Simulation summary

1. bare TiN(100), surface Ti atom (bonded to 5 N, and to F of the adsorbate; 0.2 Å above the adsorbate-free surface's top heavy atom) beside the adsorbed product of the step MoF6 → MoF5* + F*, coverage 0.86 per nm²: r2SCAN+rVV10 (remark: the program warned about the relaxation's electronic state; may be in another magnetic state; the product may have lower forms) distance from Ti to its nearest bonded N neighbour 2.11 Å, max. Ti-N bond distance 2.31 Å, Ti–F bond length to the adsorbate 1.78 Å